PET-OMat-S (machine-learned potential) run on HfMoSi2C4 (space group #156), biaxial ε_∥ = -1%, (0001) plane finished: strain energy E_s = 2.892 meV atom⁻¹, average in-plane stress (σ_xx + σ_yy)/2 (tensile > 0) = -3.762 GPa
PBE run on FeCoF2Cl2 (space group #65) finished: cell parameter a = 6.713 Å, lattice constant b = 8.198 Å, c = 3.440 Å, ρ = 3.924 g/cm3, average distance from each atom to its closest neighbor = 2.177 Å
PBE run on InP (space group #194) finished: ρ = 5.600 g/cm3, average distance from each atom to its closest neighbor = 2.787 Å, cell parameter a = 3.881 Å, c = 6.627 Å, shortest In nearest-neighbor distance = 2.787 Å [expt.: InP (cubic, F-43m): density 4.81 g/cm³ (300 K)]
PBE run on Ti6InAlC2 (space group P4/mmm) finished: volume per atom = 15 A^3/atom
PBE+D3(BJ) run on 1T-HfSe2 (space group #164) (remark: without LO-TO splitting) finished: maximum zone-center phonon frequency (no LO-TO splitting) = 220 cm⁻¹
PBE run on IrCuAl2 (space group #123), biaxial ε_∥ = -2%, (100) plane (remark: without LO-TO splitting) finished: maximum zone-center phonon frequency (no LO-TO splitting) = 387 cm⁻¹
HSE06@PBE run on NaN3 (space group #12), 4.5 GPa finished: calculated E_g (direct) = 6.003 eV
TPSS run on Ca2HfPbO6 (space group P4/mmm), on the lattice of Ca2TiPbO6 (remark: doubtful) finished: hole eff. mass (directional harmonic avg.) = 0.535 m_0
PBEsol run on Ni2CuInSb (space group P3m1) finished: DOS within ~0.2 eV of E_F = 0.357 states/eV per atom
PBEsol run on RhAg2Cu2Al5 (space group Cm), +4.5% shear strain between [001] and [010] finished: DOS within ~0.2 eV of E_F = 0.259 states/eV per atom
LDA run on NaYAsBr (space group #160), 6 GPa finished: frequency of the lowest Γ-point optical mode (negative values denote imaginary frequencies) = 107.2 cm⁻¹
PBE run on In6CrO12 (space group #148) (remark: doubtful) finished: conduction-band effective mass = 1.88 m_0
HSE06 run on Sc3Ga2AlN6 (space group #156) finished: calculated band-gap energy = 3.7 eV
rev-vdW-DF2 run on MnPbCl6 (space group #146), using the MnGeCl6 cell parameters finished: net magnetization = 0.4 μ_B/atom
SevenNet-0 (machine-learned potential) run on BaZn (space group #221) finished: polycrystalline longitudinal elastic wave velocity v_l = 2.443 km s⁻¹, transverse acoustic velocity v_T in polycrystalline form = 1.313 km s⁻¹, Debye temperature from elastic constants = 133.5 K
revPBE run on Ba2AlTaO6 (space group #123) finished: conduction-band effective mass = 0.41 m_0